* CsLiY₂O₄ (P2/m): r2SCAN formation energy -2.97 eV per atom
* H in W with 10 ppm Ti at 295 °C: LDA trap's binding energy 0.299 eV, log10 of the apparent D in m²/s -8.398, log10 of the apparent Sieverts' constant in mol/(m³ Pa^½) -6.41, log10 of the permeability in mol/(m s Pa^½) -14.81
* ZrNF (P4̄2₁m): HSE06+D3 calculated least direct gap 3.76 eV, density 5.65 g/cm³, energy above competing phases 39 meV/atom
* PbMgCl₆ (P312): r²SCAN+rVV10 calculated band gap 1.84 eV